First-principles data

Crystal  Symmetry  System  Theory  Remark  Result
EuTa2WS6  Amm2  -  r2SCAN  the magnetic order is undecided  largest atomic moment 6.82 μB; magnetisation 0.39 T; lead of parallel spins over the best other order 1 meV per magnetic atom
ZnGeN2  I-42d  temperature: 300  Boltzmann equation in the hybrid HSE06  -  mean lattice thermal conductivity at 300 K by the Boltzmann equation in HSE06 65.50 W/(m K); lattice thermal conductivity in HSE06 at 300 K in the worst direction 62.9 W/(m K); ratio of the best direction's lattice thermal conductivity to the worst's at 300 K by the Boltzmann equation in HSE06 1.12; mean width of the phonons, as a share of their frequency, at 300 K by the Boltzmann equation in HSE06 0.64 %; share of the lattice thermal conductivity that is tunnelling between modes at 300 K by the Boltzmann equation in HSE06 0.46 %